Formula & Space group & Case & experimental value & Method & Remark & Calculated bandgap [eV] \\
\hline
tetragonal AgPd2Mg & #123 & - & - & HSE & - & 0.00 \\
C4H9NO4S & Pc & - & - & r2SCAN+D3(BJ) & - & 4.40 \\
rhombohedral Al5Ga2Sb7 & #160 & - & - & GGA-PBEsol & - & 0.59 \\
MgCr5Se8 & F-43m & - & - & HSE & - & 0.00 \\
InGaSTe & Ima2 & at 4.5 GPa & - & HISS+SOC & - & 0.44 \\
Be3SeTe2 & Cc & - & - & HSE03 & - & 2.63 \\
triclinic C23H25NO4 & #2 & at 2 GPa & - & rVV10 & doubtful: the cell isn't fully relaxed & 1.69 \\
BaZrPb2O6 & P4mm & - & - & SOGGA11-X & - & 3.51 \\
orthorhombic Al4NiPt4Ru & #38 & - & - & HSE12s & - & 0.00 \\
TaW3S4Se4 & Imm2 & -0.8% biaxial strain in the (010) plane & - & rVV10 & - & 0.00 \\
hexagonal CdS (cadmium(II) sulfide) & #186 & initially P63mc & CdS (wurtzite, zincblende): band gap = 2.42 eV (300 K, direct) & r²SCAN & - & 1.48 \\
tetragonal Li2CdSiTe4 & #121 & - & - & vdW-DF-cx & - & 1.21 \\